{"formula": "aluminum orthovanadate (AlVO4)", "sg": "#88", "xc": "PET-OMAD-S (machine-learned potential)", "average volume per atom [A^3/atom]": 10.2}
{"formula": "alpha-tin", "sg": "#227", "xc": "DFT (LDA)", "electronic DOS in a window of about ±0.2 eV centered on the Fermi energy [states/eV per atom]": 0.053, "Hill shear modulus [GPa]": 23.63, "Young's modulus (Voigt–Reuss–Hill average) [GPa]": 60.48, "C11 [GPa]": 68.53, "C12 [GPa]": 34.46, "C44 [GPa]": 29.41, "experimental value": "C11 = 69 GPa (semiconducting form), C12 = 29 GPa (diamond), C44 = 36.2 GPa (gray tin, 300 K); Sn (I41/amd): Young's modulus = 53.94 GPa (polycrystal, 298 K); Sn (β (tetragonal), I41/amd): shear modulus = 20.6 GPa"}
{"formula": "As1 Br1 Mg2", "sg": "#160", "case": "at 4 GPa", "xc": "DFT-PBE", "average volume per atom [A^3/atom]": 26.1}
{"formula": "Zn2TeSe", "sg": "P-4m2", "xc": "DFT-PBE", "lowest zone-centre optic mode frequency (negative when imaginary) [cm⁻¹]": 59.54}
{"formula": "α-PbO2-type stannic oxide", "sg": "#60", "xc": "DFT-PBE", "electron effective mass m* [m_e]": 0.13, "experimental value": "SnO2 (P42/mnm): electron mass = 0.3 m_e (density-of-states)"}
{"formula": "Li3NbO8", "sg": "I-42m", "xc": "DFT-PBEsol", "Hill shear modulus [GPa]": 29.52, "Young's modulus (Voigt–Reuss–Hill average) [GPa]": 75.30, "C11 [GPa]": 149.3, "C12 [GPa]": 34.16, "C13 [GPa]": 24.84}
{"formula": "barium nickel fluoride (BaNiF4)", "sg": "#36", "case": "-1.5% uniaxial strain along [100]", "xc": "LAK", "net spin moment [μ_B/atom]": 0.33}
{"formula": "CuInCl4 (copper indium chloride)", "sg": "#10", "xc": "PBE+D3(BJ)", "remark": "doubtful", "hole eff. mass (directional harmonic avg.) [m_e]": 4.101}